Formula; Theory; Bulk modulus [GPa]; experiment
alpha-Ca; rev-vdW-DF2; 17; bulk modulus 18.4 GPa (0 K)